First-principles data

| compound | space group | method | result |
|---|---|---|---|
| tetragonal Ru2Ge3 | - | r²SCAN | magnetization M 0.00 Bohr magnetons per atom |
| ordered HgTe0.25Se0.5S0.25 | I-42m | HSE06 | calculated bandgap energy 0.00 eV |
| BaPtSi3 | I4mm | r²SCAN | bulk modulus K 96 GPa |
| Bi2O2Te | I4/mmm | r²SCANh | magnetization M 0.00 Bohr magnetons per atom |